DFT results

When a freestanding (100)-oriented antipolar Pbca Hf0.5Zr0.5O2 thin film with a thickness of 6 cation layers (indexed on a 10.0 × 5.2 × 5.1 Å cell, Hf and Zr in alternate planes, with 2 HF taken up on each face per 27 Å² cell) is calculated with r2SCAN+rVV10 (remark: not checked against measurements; sensitive to the arrangement of H; the k-mesh can miss a band edge), the average ionization potential of the two surfaces is 8.07 eV, the E_vac − E_CBM averaged over both faces is 3.46 eV and the calculated energy gap (counting any surface states) is 4.61 eV.